Calculated properties

crystal & system & functional & remark & result \\
\hline
Si₂Ge≡Ge• centre near the SiO$_2$/relaxed Si$_{0.75}$Ge$_{0.25}$(001) interface & 1.4 Å into the Si0.75Ge0.25 from interface 1, total charge 0, reaction: Ge• + H2 → Ge-H + H & HISS + transition-state theory with a kT/h prefactor & one path at one site in one model; the released atom ends up bonded, not free; an end point may not be fully relaxed; the reactants have a lower arrangement; the same calculation in HSE06 missed its lab check & log10 k$_f$ (k$_f$ in s⁻¹, ZPE-corrected) at 125 °C -1.8; log10 k$_f$ (k$_f$ in s⁻¹, ZPE-corrected) at 400 °C 4.4 \\
single gas-phase pair of neutral O and As atoms & minimum-energy electronic state among those found & scalar-relativistic r2SCAN & - & highest occupied molecular orbital energy at a separation of 0.15 Å -3.13 eV; highest occupied molecular orbital energy at a separation of 0.2 Å -3.05 eV; highest occupied molecular orbital energy at a separation of 0.25 Å -2.31 eV; highest occupied molecular orbital energy at a separation of 0.3 Å -2.17 eV; highest occupied molecular orbital energy at a separation of 0.35 Å -2.49 eV; highest occupied molecular orbital energy at a separation of 0.4 Å -3.09 eV \\